Within HSE06 on r²SCAN geometries, an O atom (bonded to 1 In and 2 Ga; 3.09 Å from the defect) at an O vacancy holding one H (charge -1; as H on metal; the missing O was bonded to 2 Ga and 1 Zn; nearest metals Ga at 1.5 Å, Ga at 1.7 Å, Zn at 2.1 Å, Zn at 3.2 Å and Zn at 3.4 Å) in amorphous phase of In-Ga-Zn-O with 1:1:2 cation stoichiometry (remark: such values missed their lab check; a learned potential made the glass; metals trap two of the electrons, and in HSE06 such forms are almost never as stable as charge +1) is found to have a quadrupole coupling C_Q of ¹⁷O of 5.41 MHz. An O atom (bonded to 2 Si at 1.64 to 1.65 Å with an angle of 133°; 1.5 Å from the defect's centre; 0.9 Å into the amorphous SiO2 from the interface at the Si face (0001) of 4H-SiC) at an O vacancy with added H (charge -1; 1.6 Å into the amorphous SiO2 from the interface at the Si face (0001) of 4H-SiC) in a stack of nitrided SiO2 on the polar faces of 4H-SiC was studied in PBEsol ΔSCF on HSE06 geometries (remark: atoms' shifts narrowly missed their lab check; one small model of the interface; a lower structure may be missing), where its core-level O 1s binding-energy shift (relative to the same atom without the defect) equals -0.59 eV, its initial-state part of the O 1s shift (relative to the same atom without the defect) equals -0.48 eV and its final-state (screening) part of the O 1s shift (relative to the same atom without the defect) equals -0.11 eV. A surface O atom (bonded to Hf, and to W of the adsorbate; 1.1 Å above the adsorbate-free surface's top heavy atom) beside intact adsorbed WF6 on clean m-HfO2(001) (areal coverage of 0.95 per square nanometer) was studied in HSE06 ΔSCF on r²SCAN+rVV10 geometries (remark: its lab check passed, but had no case like this; the surface is metastable, as it has a lower form; at best metastable, as a reacted form is lower; a bond of the surface opens; less sure, as electrons probably drifted into a level that the hole pulls down), where its core-level O 1s binding energy (from the vacuum level of the adsorbate-free surface, calibrated to one measured line) equals 538.12 eV and its core-level O 1s binding-energy shift (relative to the substrate's own line) equals 2.08 eV. Within HSE06 on r²SCAN+rVV10 geometries, tetragonal (P42/nmc) HfO2 with In on 6.25% of the cation sites and compensating vacancies on 1.56% of the O sites (clamped to the polar phase's (111) plane at 0% biaxial strain, in its own lowest orientation, one quasi-random Hf30In2O63 cell) (remark: not checked against measurements; the tetragonal cell is distorted, and is tetragonal only on average) is found to have a highest filled level relative to the polar Pca21 film's (aligned at the anions) of -0.02 eV and a lowest empty level relative to the polar Pca21 film's (aligned at the anions) of 0.05 eV. A Zn atom (with a share of the trapped electrons; neighbours O at 1.93, 2.02 and 2.14 Å; nearest metal Zn at 2.36 Å; 4.3 Å from the defect) at interstitial H (charge -1; as a hydroxyl; nearest metals Zn at 2.3 Å, In at 2.5 Å, Ga at 2.8 Å, In at 3.0 Å and Zn at 3.2 Å) in amorphous phase of In-Ga-Zn-O with 5:1:6 cation stoichiometry was studied in LAK ΔSCF on r²SCAN geometries (remark: not checked against measurements; a learned potential made the glass; it may ionize in a larger cell; metals trap two of the electrons, and in HSE06 such forms are almost never as stable as charge +1; includes a lasting rearrangement of the glass; without the cell's charged background, about 0.2 eV higher per unit of positive charge), where its core-level Zn 2p binding-energy shift (relative to its element's mean in the defect-free film) equals -0.28 eV. OH on clean amorphous Al2O3 (coverage 0.90 × 10¹⁴ cm⁻², molecular state) was studied in r²SCAN+rVV10 (remark: one small patch, and a learned potential made the glass; a bond of the surface opens), where its net Bader charge on the adsorbate equals -0.87 e, its vacuum level shift on adsorption equals -0.52 eV and its magnitude of the adsorbate's Hirshfeld spin moment equals 0.00 μB. Within DFT (LDA), La,Ta co-doped antipolar orthorhombic Pbca ZrO2 with 6.25% La and 6.25% Ta on the cation sites (epitaxially strained to the (001) plane of the polar phase at +2% biaxial strain, in its own lowest-energy orientation, single Zr28La2Ta2O64 SQS) (remark: not checked against measurements) is found to have a shortest edge of the pseudocubic cell of 4.935 Å, a middle edge of the pseudocubic cell of 5.153 Å and a longest edge of the pseudocubic cell of 5.335 Å. The band of the Si-O stretch of OH bonded to Si (4 modes per cell) at the reacting site after the step O-H* + SiMe3(NMe2) → O-SiMe3* + HNMe2 on OH/Si(111) at 1 ML coverage (one OH atop each surface Si) (lateral cell size 1.2 nm²) was studied in r²SCAN+rVV10 (remark: not checked against measurements; an idealized termination; the product may have lower forms), where its infrared intensity (per cell, field normal to the surface) equals 85 km/mol. Within LAK on r²SCAN geometries, an O atom (bonded to 2 In and 1 Ga; 2.83 Å from the defect) at interstitial H (charge -1; as H on metal; nearest metals Ga at 1.6 Å, Ga at 1.9 Å, Ga at 2.6 Å, Ga at 2.9 Å and Ga at 3.0 Å) in amorphous indium gallium oxide with an atomic In:Ga ratio of 1:5 (remark: such values missed their lab check; a learned potential made the glass; usually not the lowest form at this charge) is found to have a quadrupole coupling C_Q of ¹⁷O of -4.57 MHz. The band of the Si-N stretch of NH2 bonded to Si (mixed with the motion of the slab's own bonds; one mode per cell) at the reacting site after the step N-HfCl3* + N2H4 → N-HfCl2(NHNH2)* + HCl (earlier: HfCl4 binds at N-H and loses Cl as HCl) on β-phase Si3N4 (0001) surface with areal densities of 6.0 NH2/nm² and 6.0 NH/nm² (lateral cell size 1.5 nm²) was studied in DFT-PBEsol (remark: not checked against measurements; the product may have lower forms), where its infrared intensity (per cell, field normal to the surface) equals 24 km/mol. Within rev-vdW-DF2, SiBr2I on the Mo/Si-terminated (110) surface of tetragonal MoSi2 is found to have a net Bader charge on the adsorbate of -0.55 e, a work function change on adsorption (one adsorbate per 1.25 nm²) of 0.43 eV and a highest harmonic wavenumber of the adsorbate of 419 cm-1. A chromium atom occupying an aluminum lattice site in aluminum nitride (AlN) (total spin moment of 1 μB in the +2 charge state and 2 μB in the +1 charge state) was studied in HISS (remark: such values missed their lab check), where its emission width at 0 K (electron capture at charge +2) equals 0.66 eV. H abstraction from adsorbed AlH(N(CH3)3) to give adsorbed Al(N(CH3)3) and adsorbed H on the Al-terminated NiAl(100) surface was studied in RPBE//rev-vdW-DF2, where its activation barrier from the adsorbed reactant equals 0.29 eV. Within hybrid DFT (HSE06), a defect pair of a substitutional boron impurity and a substitutional magnesium impurity in diamond (carbon) (charge 0, spin 1/2, about Cs symmetry, nucleus: C with 3 C at 1.48 to 1.50 Å and 1 Mg at 1.92 Å, with the most spin) is found to have an isotropic ¹³C hyperfine coupling a of 85.3 MHz, an axial ¹³C hyperfine coupling b (A∥ = a + 2b) of 57.2 MHz, a net spin on the atom (in its Voronoi cell) of 0.472 electrons, a net s spin on the atom (in its PAW sphere) of 0.022 electrons and a net p spin on the atom (in its PAW sphere) of 0.309 electrons. Within DD-RSH-CAM, argon at an interstitial site in HZO (HfZrO4) (P2_1) (chemically ordered alloy) (remark: the guest may have taken a host atom's site; this charge state isn't settled) is found to have a distance from the Ar atom to its nearest neighbour, Hf (charge +2) of 2.45 Å. Within B3LYP-D4/C-PCM, the second TS in the aqueous Si-O bond-breaking reaction between H3PO4 and the Si(OH)F2-OSiH3 cluster model of SiO2 (1 further explicit water, etchant at 1 mol/L, associative path; at this point: H transfer) is found to have a Si-O distance (bond to the leaving group) of 1.816 Å and a magnitude of the imaginary frequency of 532 cm-1. An O atom (bonded to 2 Ga and 1 Zn; 2.46 Å from the defect) at an O vacancy with one H 3.9 Å away (charge -1; as H on metal; the missing O was bonded to 1 Ga and 3 Zn; the metals nearest to the vacant site are Zn at 1.5 Å, Zn at 1.6 Å, Zn at 1.8 Å, Zn at 2.0 Å and Zn at 3.3 Å) in amorphous Ga-Zn oxide (Ga:Zn = 1:2) was studied in DFT (r2SCAN) (remark: not checked against measurements; a learned potential made the glass; metals trap two of the electrons, and in HSE06 such forms are almost never as stable as charge +1; without the cell's charged background, about 0.2 eV higher per unit of positive charge; with the core hole its sign may differ), where its initial-state O 1s binding-energy shift (relative to its element's mean in the defect-free film) equals 0.00 eV and its initial-state O 1s binding-energy shift (relative to the same atom without the defect) equals -0.09 eV. Within RPBE//rev-vdW-DF2, RuF5 adsorbed on Ru(0001) with an O precoverage of 9.8 nm⁻² (simulation cell of 1.02 nm² in the surface plane) (remark: the same calculation in rev-vdW-DF2 missed its lab check on clean surfaces) is found to have an adsorption energy (negative if bound) of -0.82 eV. Within hybrid DFT (HSE06), a defect pair of a fluorine atom occupying an oxygen lattice site and an indium atom occupying a tin lattice site in cassiterite (tin dioxide) (charge +1, spin 1/2, about Cs symmetry, nucleus: Sn with 6 O at 2.00 to 2.17 Å, 2.17 Å from the atom with the most spin) (remark: the isotropic part lacks core polarization) is found to have an isotropic ¹¹⁹Sn hyperfine coupling a of 109 MHz and an axial ¹¹⁹Sn hyperfine coupling b (A∥ = a + 2b) of 4.51 MHz. Within r²SCAN ΔSCF on r²SCAN+rVV10 geometries, a surface Ti atom (bonded to 5 N, and to Cl of the adsorbate; 0.1 Å below the adsorbate-free surface's top heavy atom; one of 4 alike) beside the adsorbed product of the step Si2Cl6 → SiCl3* + SiCl3* (SiCl3 = trichlorosilyl) on clean (100)-oriented TiN surface (areal coverage of 0.86 per square nanometer) (remark: its lab check passed, but had no case like this; the product may have lower forms) is found to have a core-level Ti 2p3/2 binding-energy shift (relative to the substrate's own line) of 0.21 eV, an initial-state part of the Ti 2p3/2 shift (relative to the substrate's own line) of 0.32 eV and a final-state (screening) part of the Ti 2p3/2 shift (relative to the substrate's own line) of -0.11 eV. Within DD-r²SCAN, a magnesium atom occupying a scandium lattice site in C-type scandium oxide (Sc sublattice position coordinated by 6 O atoms, mean separation 2.12 Å, total spin magnetization 1 μB (charge state 0), 0 μB (charge state -1), metastable state of the -1 defect) (remark: the same atoms are lower as another defect; from an extrapolated curve; such barriers missed their lab check, and real ones can be far lower) is found to have a classical capture barrier from the configuration-coordinate curves (hole capture at charge -1) of 0.00 eV and a Marcus capture barrier (hole capture at charge -1) of 0.00 eV. Within one-shot HSE06 on r²SCAN+rVV10 orbitals and geometries, a free-standing (111) film of 6 cation layers cut from polar orthorhombic (Pca21) Hf0.5Zr0.5O2 (polar axis c, Hf and Zr in alternate planes, 1×2 cell, with 2 × (OH⁻ added on the positive face and H⁺ added on the negative face), doped with 1 Si for Hf per 91 Å² cell, dopants in the outermost cation layer at the polarization's positive face) (remark: the same calculation in r2SCAN+rVV10 missed its lab check; includes a lasting rearrangement of the host) is found to have a segregation energy from the film's middle (negative if favorable) of -1.685 eV per Si. Within r²SCAN+rVV10, monoclinic (P21/c) HfO2 with La on 3.12% of the cation sites and H on 1.56% of the anion sites (stress-free, one quasi-random Hf31LaO63H cell) (remark: not checked against measurements) is found to have a theoretical band gap (counting any defect levels) of 4.60 eV. Be on In's site in In3AlAs4 (P-43m) (an ordered alloy) was studied in hybrid DFT (HSE06) (remark: not checked against measurements), where its highest stable charge equals 0.00 e and its lowest stable charge equals -1 e. The reaction Nb-O + HCl → Nb-Cl + H-O of one molecule with one Nb-O bond in Nb2O5 with an amorphous structure (after reaction, site: 1.87 Å Nb–O bond selected for low product energy, Nb coordinated by 5 O, leaving O by 2 Nb, angle to the bond 111°) was studied in r²SCAN+rVV10 (remark: a learned potential made the glass; other bonds change too; the molecule splits at another bond first; the attacked bond doesn't fully break), where its distance from the attacked Nb to the leaving O equals 2.06 Å, its distance from the attacked Nb to the molecule's Cl equals 2.48 Å, its distance from the molecule's Cl to the transferred H equals 4.02 Å and its distance from the leaving O to the transferred H equals 0.98 Å. interstitial H near the interface of SiO2 on Si0.5Ge0.5(001) strained to Si (8.6 Å into the Si0.5Ge0.5 from interface 1, bonded to 1 Ge + 1 Si at charge +1, bonded to 1 Si at charge -1) was studied in HISS (remark: one site in one model; shallow levels aren't counted; includes a wider rearrangement of the stack), where its stable charge with the Fermi level at the VBM of Si0.5Ge0.5 equals 1 e and its stable charge with the Fermi level at the CBM of Si0.5Ge0.5 equals -1 e. inward diffusion of S at the Ta(110) surface (1.6 S atoms/nm², from its most stable site up to 2.15 Å deep to that 2.15 to 4.3 Å deep) was studied in rev-vdW-DF2 + harmonic transition-state theory (remark: not checked against measurements; a host atom moved far off its site; the saddle leads to a state with a displaced host atom), where its log10 of the rate constant in s⁻¹ (200 °C) equals -7.7, its log10 of the rate constant in s⁻¹ (300 °C) equals -4.1 and its log10 of the rate constant in s⁻¹ (400 °C) equals -1.6. Si3H8 on the Si-terminated tetragonal WSi2(112) surface at an initial Br coverage of 6.4 atoms/nm² (simulation cell of 1.24 nm² in the surface plane) was studied in rev-vdW-DF2 (remark: this method missed its lab check on clean surfaces; the surface itself rearranges; the layer has a lower arrangement that the search missed), where its adsorption energy (negative if bound) equals -0.44 eV and its change in adsorption energy from the clean surface (positive if weaker) equals 0.10 eV. Within rev-vdW-DF2, an ordered monolayer of the carboxylic acid C12H22O2 (R-COOH → RCOO* + H*, R = undec-10-enyl, H* on a surface anion) on clean monoclinic ZrO2(-111) (Γ = 2.25 molecules nm⁻², 1/cell) (remark: this kind of calculation missed its lab check) is found to have a monolayer thickness (from the uncoated surface's top atom to the molecules', not counting H) of 6.8 Å. the F-43m GaAs host with hafnium incorporated at 1.56% of the gallium lattice positions (3.4×10²⁰ cm⁻³) (periodic neutral impurities, r2SCAN lattice of the undoped host, spin-orbit coupling neglected) was studied in DFT (r2SCAN) (remark: not checked against measurements; dopant states pin the Fermi level, so the carrier count is an estimate), where its band velocity relative to the undoped band's (corrected for the array's band folding, conduction band, at the level that 0.5 electrons per dopant would reach) equals 0.96, its spectral weight kept by the unfolded band (conduction band, at the level that 0.5 electrons per dopant would reach) equals 94 %, its share of the band on Hf (conduction band, at the level that 0.5 electrons per dopant would reach) equals 2.7 % and its share of the band on the replaced atom before doping (conduction band, at the level that 0.5 electrons per dopant would reach) equals 0.9 %. perovskite SrTiO3:Pb (2 Pb_Sr per 8 f.u.) (single SQS, relaxed to zero stress) was studied in r²SCAN+rVV10 (remark: not checked against measurements), where its energy relative to 0.75 perovskite SrTiO3 + 0.25 perovskite PbTiO3 equals 17.5 meV per formula unit. Within r²SCAN+rVV10, a shorted metal-ferroelectric-metal structure of Pca2_1 ZrO2(111) with Ru(0001) as top and bottom electrodes (6 cation planes thick, hcp Ru strained to fit the film, abrupt single-domain model, polarization counted from cubic fluorite, with 1/2 O added and 1/2 H added for each outermost cation at its top interface, polarized away from the top interface, planes counted from the interface that the polarization points away from) (remark: not checked against measurements) is found to have an out-of-plane polar cation-anion offset in cation plane 1 of 0.17 Å, an out-of-plane polar cation-anion offset in cation plane 2 of 0.16 Å, an out-of-plane polar cation-anion offset in cation plane 3 of 0.17 Å, an out-of-plane polar cation-anion offset in cation plane 4 of 0.17 Å, an out-of-plane polar cation-anion offset in cation plane 5 of 0.17 Å and an out-of-plane polar cation-anion offset in cation plane 6 of 0.21 Å.